## orthorhombic (Pca2_1) Hf₀.₅Zr₀.₅O₂(001) ferroelectric capacitor with Ti-terminated TiN(111) electrodes at zero bias, 8 cation layers thick, ordered alloy, rock-salt TiN strained to match the film, abrupt interfaces, single domain, polarization referenced to cubic fluorite, 1/2 extra O per outermost cation at the top interface, polarization pointing away from that interface
spin-polarized r²SCAN+rVV10 on geometries relaxed without spin results
remark: the same calculation in HSE06 missed its lab check; the film became distorted at an interface
E_C − E_F at the interface that the polarisation points away from: 0.74 eV
electron barrier Φ_e at the interface with positive bound polarization charge: 0.37 eV